When the aqueous speciation reaction [NbO(C₂H₃O₂)(OH)₂(H₂O)] + H₂O = [NbO(C₂H₃O₂)(OH)₃(H₂O)]^- + H^+ (ligand, in any protonation state: acetate) is calculated with DLPNO-CCSD(T)/CBS//B3LYP-D4 plus ωB97M-V/SMD solvation with no outer waters and a literature proton hydration energy (remark: the same calculation in ωB97M-V/SMD missed its lab check; the method's mean absolute error on like measurements is 4.4 log units), the acid dissociation constant (pKa) at 25 °C is 7.7.
When an O vacancy in a stack of orthorhombic Hf0.5Zr0.5O2 between TiN(111) electrodes with 5.6 more O per nm² (1.3 Å from the electrode's outer plane at interface 2, at a site bonded to 3 Ti + 1 Zr, 6.3×10¹³ per cm²) is calculated with r2SCAN (remark: one site in one model; the oxide holds a little charge at the Fermi level; only its sign was checked against measurements), the ΔSBH for electrons (positive = increase in effective work function) is 0.01 eV.